formula  symmetry  case  functional  result
LuGaB2O6  R-3  (0001) plane strained biaxially by +3%, remaining dimensions unchanged  HSE06  calculated minimum direct energy gap 6.380 eV
FePtNi14  Amm2  -2.25% biaxial strain in the (100) plane, other dimensions held  HSE06  magnetization M 0.9 μB/atom